DFT results

BaAuHSe [R3m]
functional: DFT-HSE06
calculated smallest direct gap: 3.54 eV
volumetric mass density: 5.32 g/cm3

lithium thioantimonite [R3c]
functional: DFT-HSE06
calculated smallest direct gap: 3.38 eV

BHS₂ [Cc]
functional: DFT-r2SCAN
calculated smallest direct gap: 2.96 eV

Zn2Ti3O8 [R-3m]
functional: DFT-HSE06
calculated smallest direct gap: 3.80 eV

zinc indium selenide [I4̄]
functional: DFT-HSE06
calculated smallest direct gap: 1.94 eV
measured: smallest direct gap 1.82 eV (thiogallate, 300 K, optical)

Ca₂ZnMoN₄ [I4̄]
functional: DFT-HSE06
calculated smallest direct gap: 3.79 eV

PbAlIO₆ [P312]
functional: DFT-HSE06
calculated smallest direct gap: 3.54 eV

BaSrNp₂N₆ [I222]
functional: DFT-HSE06
calculated smallest direct gap: 1.43 eV

thallium(I) orthoborate [P6₃/m]
functional: DFT-HSE06
calculated smallest direct gap: 2.23 eV

Cs₂BaTe₂ [P3̄m1]
functional: DFT-HSE06
calculated smallest direct gap: 2.98 eV

ordered Ba₀.₅Sr₀.₅C₂ [C2]
functional: DFT-HSE06
calculated smallest direct gap: 3.51 eV

moëloite (Pb₆Sb₆S₁₇)
functional: DFT-HSE06
calculated smallest direct gap: 1.58 eV